monoclinic Sc4SiAsS2 (P2/m), neutral As monovacancy, 32-atom cell, from the pure elements / HSE06 hybrid DFT (remark: doubtful: it includes the strain energy of another functional's geometry) / defect formation energy 3.64 eV
orthorhombic In5AlAs2Sb4 (Pmm2), neutral In monovacancy (site 5 of 5), 24-atom cell, from the pure elements / DFT (PBEsol) (remark: doubtful) / defect formation energy 0.21 eV